Calculated properties

We ran B3LYP-D4/C-PCM with no outer waters on aqueous [Cu(C8H4O4)(H2O)2]⁻ (T-shaped, singlet, ligand bound by 1 carboxyl O; ligand, in any protonation state: phthalate) and found that its bond length r(Cu–O) to the ligand's carboxyl group is 1.912 Å, its shortest Cu–OH2 bond length is 1.975 Å and its longest Cu–O(aqua) distance is 2.318 Å.